DFT results

When grain-boundary diffusion of Zr along the (10-12)[1-210] symmetric tilt boundary of hcp Ru is calculated with RPBE (remark: the same calculation in r2SCAN missed its lab check), the E_m(Zr_Ru–V_Ru) along [1-210] is 2.24 eV and the E_m(Zr_Ru–V_Ru) along [10-1-1] is 3.12 eV.